{"formula": "ZnO", "sg": "P63mc", "case": "wurtzite structure, under a constant hydrostatic pressure of 4 GPa, in tension along [2-1-10], other stresses relaxed, stress and strain counted from the hydrostatic state", "xc": "r2SCAN", "length of the most stretched Zn–O bond at 0% tensile strain [Å]": 1.956, "length of the most stretched Zn–O bond at 1% tensile strain [Å]": 1.959, "length of the most stretched Zn–O bond at 2.5% tensile strain [Å]": 1.962, "length of the most stretched Zn–O bond at 5% tensile strain [Å]": 1.968, "length of the most stretched Zn–O bond at 7.5% tensile strain [Å]": 1.972, "length of the most stretched Zn–O bond at 10% tensile strain [Å]": 1.978}